IrCs4O4 in C2/m; r²SCAN; volume: 24.8 Å3/atom